DFT results

Within PET-OMat-S+D3(BJ) (machine-learned potential), PTeAsSe₂ (Cm) is found to have a V/N of 23.5 A^3/atom.